Calculated properties

crystal	symmetry	system	expt.	theory	remark	result
ordered TiPtGe0.5Sn0.5	R3m	-	-	LDA	-	second-order elastic constant C13 116.0 GPa; second-order elastic constant C33 273.5 GPa; second-order elastic constant C44 58.24 GPa; ν_VRH 0.331; aggregate compressional wave velocity VP 4.923 km/s; transverse wave speed cT in a polycrystalline solid 2.475 km/s
ordered In0.4Ga0.6As0.8Sb0.2	R3m	-	-	PBE0	-	volume per atom 26 A^3/atom
ordered SbSeBr0.75Cl0.25	Cm	-	-	rVV10	-	bulk modulus K 27 GPa
Ca2AlBiO6	R3	-	-	PBEsol	without LO-TO splitting	highest optical phonon frequency at Γ 602 cm⁻¹
Heusler TiPd2In	-	-	-	HSE06	-	volume per atom 16 A^3/atom
Cu2In4BiSbTe4	C222	-	-	r2SCAN	-	lowest zone-centre optic mode frequency (negative when imaginary) 30.96 cm⁻¹
Ni2TaAl3	Cmmm	-	-	PBEsol	-	electronic density of states near the Fermi level (within about 0.2 eV) 0.541 states/eV per atom; isotropic shear modulus μ (Hill approximation) 79.69 GPa; Young's modulus (Voigt–Reuss–Hill average) 205.6 GPa; ν_VRH 0.290; aggregate compressional wave velocity VP 5.888 km/s; transverse wave speed cT in a polycrystalline solid 3.202 km/s
InGaYP3	P63mc	-	-	PBEsol	without LO-TO splitting	highest optical phonon frequency at Γ 360 cm⁻¹
V3Mo2Pd	P4/mmm	-	-	PBEsol	-	second-order elastic constant C33 372.9 GPa; second-order elastic constant C44 45.48 GPa; isotropically averaged Drude plasma energy 4.021 eV; basal-plane Drude plasma energy ħω_p 4.026 eV; c-axis unscreened plasma energy 4.009 eV; mean ρ0 × λ over crystal directions 10.88 10⁻¹⁶ Ω m²
SrLaAgAl	F-43m	-	-	vdW-DF-cx	-	electronic density of states near the Fermi level (within about 0.2 eV) 0.722 states/eV per atom; ⟨vF⟩ 4.147 10⁵ m/s
ordered Al2Hf0.5Zr0.5N2	P2/m	-	-	r²SCAN+D3(BJ)	-	volume per atom 11 A^3/atom
HfMoC2	R3m	-	-	SevenNet-0 (machine-learned potential)	-	E_form -0.4 eV/atom
LaIrCuZn	R3m	-	-	MACE-MPA-0 (machine-learned potential)	-	bulk modulus K 75 GPa
Sc2CrN3	C2/m	-	-	HSE06	doubtful: the cell isn't fully relaxed	net spin moment 0.0 Bohr magnetons per atom
Sn4PbTe5	I4	-	-	HSE06	-	volume per atom 33 A^3/atom
Y2ZrN3	P-3m1	P = 8 GPa	-	LDA	-	electronic density of states near the Fermi level (within about 0.2 eV) 0.181 states/eV per atom
SrMgInZn	R3m	fixed SrMgAgZn cell	-	r2SCAN	-	mean distance to the closest neighbouring atom 2.917 angstrom; mean bond length between the In site and its 10 nearest neighbours 3.129 angstrom
ordered Ga0.5Al0.5BAs2	Pm	-	-	PET-OMat-S (machine-learned potential)	-	transverse wave speed cT in a polycrystalline solid 3.458 km/s; Debye temperature (elastic) 429.4 K
Na3PO4	I-42m	-	-	SevenNet-0 (machine-learned potential)	-	lowest zone-centre optic mode frequency (negative when imaginary) 130.7 cm⁻¹
KSrPdAg	Amm2	-	-	PBEsol	-	volume per atom 29 A^3/atom
KGeO6I	P312	-	-	PBEsol	-	isotropic shear modulus μ (Hill approximation) 30.67 GPa; Young's modulus (Voigt–Reuss–Hill average) 78.51 GPa; second-order elastic constant C11 187.1 GPa; second-order elastic constant C12 82.14 GPa; second-order elastic constant C13 19.18 GPa
Na3AgO2	Ibam	-	-	HSE06	-	theoretical Eg (direct) 2.476 eV
Zn4SSeTe2	Amm2	-	-	PBEsol	-	volume per atom 24 A^3/atom
Fe2SiGe	P4/mmm	-	-	RPA@PBEsol	doubtful: it includes the strain energy of another functional's geometry	E_form -0.1 eV/atom
YSc2Al6	P6/mmm	-	-	PBEsol	-	electronic density of states near the Fermi level (within about 0.2 eV) 0.396 states/eV per atom; isotropic shear modulus μ (Hill approximation) 67.88 GPa; Young's modulus (Voigt–Reuss–Hill average) 160.5 GPa; second-order elastic constant C11 189.3 GPa; second-order elastic constant C12 50.11 GPa; second-order elastic constant C13 43.59 GPa
MgGa3	Pm-3m	-	-	SCAN	-	electronic density of states near the Fermi level (within about 0.2 eV) 0.322 states/eV per atom; ⟨vF⟩ 13.36 10⁵ m/s
LaPdGa2Si	I4mm	-	-	r²SCAN+rVV10+SOC	-	electronic density of states near the Fermi level (within about 0.2 eV) 0.303 states/eV per atom
ordered AlAs0.5Sb0.5	P3m1	-	-	PBEsol	-	lowest zone-centre optic mode frequency (negative when imaginary) 52.65 cm⁻¹
Te2Se	R3m	-2% biaxial strain in the (0001) plane	-	r²SCAN0	-	theoretical E_gap 1.4 eV
ScGaWO6	P-31c	-	-	HSE06	-	volume per atom 11 A^3/atom
PtCu3	P63/mmc	-	PtCu3 (disordered fcc (A1), Fm-3m): band gap 0 eV (metallic, no gap)	revTPSS	-	theoretical E_gap 0.0 eV
TiZrTaS6	P3m1	-	-	BEEF-vdW	doubtful: it relaxed to a cell whose proportions differ from the given one's by over 8%	volume per atom 22 A^3/atom